Computed values

Q: What does HSE06-D3(BJ)//r2SCAN+rVV10 with a ωB97M-V cluster correction give for the etch step (*N)2SiF2 + HF(g) + HF(g) → (*N)SiF3 + *NH + HF(g) (HF breaking the Si-N back bond, with a second HF as the proton's relay; once the site has reacted with 1 HF) on β-Si3N4(10-10) with 4.5 NH2 and 4.5 NH per nm² (1.32 nm² cell) (remark: not checked against measurements; a proton is already shared or passed in the adsorbed state)?
A: The ΔE_ads of the co-adsorbed reactant pair (negative if favorable) is -1.68 eV.